Compound & System & Functional & Remark & Result \\
\hline
an O vacancy near the interface of HfO2 on In-terminated InP(001) & 2.1 Å into the amorphous HfO2 from interface 1, the upper cation-terminated (001) face of InP against HfO2, at a site bonded to 3 Hf & TASK & one site in one model; one charge is only metastable; includes a wider rearrangement of the stack; not converged with the cell's size; a lower structure may be missing; the same calculation in HSE06 missed its lab check & Fermi level position above the InP VBM where the stable charge state changes between +2 and +1 4.19 eV \\
near-interface In vacancy at Al$_2$O$_3$ on In-terminated InP(001) & 0.2 Å into the InP from interface 1, the upper cation-terminated (001) face of InP against Al2O3, at a site bonded to 3 O + 2 P & DFT (r2SCAN) & one site in one model; one charge is only metastable; includes a wider rearrangement of the stack; not converged with the cell's size; a charge may be bound only by the small cell; the same calculation in HSE06 missed its lab check & Fermi level position above the InP VBM where the stable charge state changes between -1 and -2 -0.50 eV \\